Calculated properties

Compound; Space group; Functional; n-type pinning energy below the CBM [eV]
K2HgO2; I4/mmm; the study of doping limits (r²SCAN, against HSE06's band edges); -0.56